Crystal	Space group	System	experimental value	Theory	Remark	E_form [eV]
Mg₅Pb	R32	neutral magnesium vacancy (next to 9 Mg and 3 Pb), Mg-rich limit, 24-atom supercell	-	GGA-PBEsol	doubtful	0.45
WSe₂	P6₃/mmc	neutral tungsten vacancy, 24-atom supercell at -4.5% equibiaxial strain parallel to (0001), Se-rich growth conditions	-	PBE+D3(BJ)	-	2.97
ordered Hf₀.₇₅Zr₀.₂₅O₂	P2/m	neutral zirconium on the hafnium site (site 2 of 2), 24-atom supercell, referenced to the pure elements	-	r²SCAN	doubtful: it includes the strain energy of another functional's geometry	0.41
Hf₂Ta₃C₅	C2/m	neutral tantalum vacancy (site 2 of 2), 30-atom supercell, referenced to the pure elements	-	r²SCAN	-	4.42
simple cubic Ge	-	neutral single vacancy, 32-atom supercell, referenced to the pure elements	Ge (Fd-3m): vacancy formation energy 192.9 kJ/mol	LDA	doubtful	0.73
chalcopyrite BeSiAs₂	I4̄2d	neutral arsenic vacancy, 32-atom supercell, referenced to the pure elements	-	GGA-PBEsol	-	3.19
WMoSi4	Cmmm	neutral Si-on-Mo antisite, 36-atom cell, from the pure elements	-	GGA-PBE	-	5.19
NbWSi₄	Cmmm	neutral silicon vacancy (next to 3 Nb, 5 Si and 2 W), 36-atom supercell, referenced to the pure elements	-	optB88-vdW	doubtful: it includes the strain energy of another functional's geometry	2.60
ordered PbHf₀.₅Ti₀.₅O₃	P4mm	neutral interstitial hafnium, 30-atom supercell, referenced to the pure elements	-	MACE-MPA-0 (machine-learned potential)	-	1.96
MoSi2-type Hf₂Cu	-	neutral hydrogen interstitial, 27-atom supercell at -0.8% equibiaxial strain parallel to (001), Cu-rich growth conditions	-	PET-OMAD-S (machine-learned potential)	-	-0.54
In5P4As	Cm	neutral In vacancy (site 4 of 5), 30-atom cell, from the pure elements	-	SCAN	doubtful: it includes the strain energy of another functional's geometry	4.79
ordered Ge₀.₇₅Si₀.₂₅	R3̄m	neutral lithium interstitial, Ge-rich limit, 32-atom supercell	-	LAK	doubtful: it includes the strain energy of another functional's geometry	0.93
In₂GaSbAs₂	P3m1	neutral interstitial arsenic, 36-atom supercell, referenced to the pure elements	-	GGA-PBEsol	doubtful: it includes the strain energy of another functional's geometry	2.35
YSc₅N₆	C2/m	neutral lithium interstitial, 24-atom supercell, referenced to the pure elements	-	PET-OMat-S (machine-learned potential)	-	2.60
w-BN	-	neutral boron vacancy, 48-atom supercell at +1.5% equibiaxial strain parallel to (0001), B-rich growth conditions	-	LDA	doubtful: it includes the strain energy of another functional's geometry	8.62
ordered Ge₀.₈₁₂₅Si₀.₁₈₇₅	Cm	neutral germanium vacancy (site 12 of 13), Ge-rich limit, 32-atom supercell	-	r²SCAN	doubtful: it includes the strain energy of another functional's geometry	2.93
ordered Mg₀.₅Zn₀.₅O	P3m1	neutral interstitial oxygen, 36-atom supercell, referenced to the pure elements	-	PBE+rVV10L	doubtful: it includes the strain energy of another functional's geometry	1.79
InSbTe3	-	neutral Te vacancy (next to 2 In and 1 Sb) in a sheet, 20-atom cell, from the pure elements	-	GGA-PBEsol	-	1.11
BaPtZnGa	R3m	neutral gallium vacancy, 32-atom supercell, referenced to the pure elements	-	PET-OMAD-S (machine-learned potential)	-	1.63
YPtCd	I4mm	neutral Pt-on-Cd antisite, 27-atom cell, from the pure elements	-	GGA-PBEsol	-	-1.03
ordered Hf₀.₅Zr₀.₅S₂	P3̄m1	neutral sulfur vacancy (site 4 of 4), 36-atom supercell, referenced to the pure elements	-	PET-OMat-S+D3(BJ) (machine-learned potential)	-	3.73
PbSi4Ge5	Cm	neutral Ge vacancy (site 4 of 5), 30-atom cell, from the pure elements	-	LAK	doubtful: it includes the strain energy of another functional's geometry	2.85
ordered Ge₀.₂₅Si₀.₇₅O₂	Cmmm	neutral germanium on the silicon site (site 1 of 2), 24-atom supercell, referenced to the pure elements	-	r²SCAN	doubtful	3.40
HfTi₂NbSi₈	Pm	neutral silicon vacancy (site 7 of 8), 24-atom supercell, referenced to the pure elements	-	r²SCAN	-	1.04
θ-TaN	-	neutral oxygen interstitial, N-rich limit, 36-atom supercell	-	r²SCAN	doubtful: it includes the strain energy of another functional's geometry	-0.11
Mo₃CrN₄	P3̄m1	neutral oxygen interstitial, 32-atom supercell, referenced to the pure elements	-	BLYP	doubtful: it includes the strain energy of another functional's geometry	2.90
TaNbC	P3m1	neutral carbon vacancy, 27-atom supercell, referenced to the pure elements	-	PW91	doubtful: it includes the strain energy of another functional's geometry	2.92
CaAl₂Si₂	P3̄m1	neutral silicon vacancy, +1% biaxial (0001) strain, 30-atom supercell, elemental reference states	-	GGA-PBE	-	1.78
ordered Ta₀.₅Nb₀.₅Co₂	F4̄3m	neutral tantalum on the cobalt site, 24-atom supercell, referenced to the pure elements	-	GGA-PBEsol	-	0.76
hexagonal ReB₂	-	neutral oxygen interstitial, Re-rich limit, 24-atom supercell	-	LDA	doubtful: it includes the strain energy of another functional's geometry	2.47
MgNiF4	Cmmm	neutral Mg vacancy, 24-atom cell, from the pure elements	-	GGA-PBE	doubtful	9.04
Y₂Sc₂InN₅	Cm	neutral indium on the scandium site (site 1 of 2), 30-atom supercell, referenced to the pure elements	-	GGA-PBEsol	-	4.37